DFT results

crystal  system  theory  remark  C_Q(¹⁷O) [MHz]  asymmetry parameter η of the electric field gradient tensor
low-density a-InGaZnO4 (ρ = 5.53 g/cm³)  O atom (bonded to 1 In, 1 Ga and 2 Zn; 2.95 Å from the defect) at interstitial H (charge -1; as a hydroxyl; nearest metals Zn at 2.5 Å, Ga at 2.6 Å, In at 2.7 Å, Zn at 2.8 Å and Ga at 3.0 Å)  r2SCAN  such values missed their lab check; a learned potential made the glass; the structure isn't a minimum in HSE06; metals trap two of the electrons, and in HSE06 such forms are almost never as stable as charge +1; includes a lasting rearrangement of the glass  2.21  0.49